We ran r²SCAN on the Mg<sub>2</sub>SSe(100) surface in No. 59 (d<sub>slab</sub> = 9.4 Å) and found that its calculated smallest direct gap is 1.683 eV.